compound, space group, method, density [g/cc], decomposition energy (negative if stable) [meV per atom], cohesion energy [eV/atom]
SrCa₂OHF₅, "R3̄m, no. 166", r²SCAN, 3.40, 28, 5.20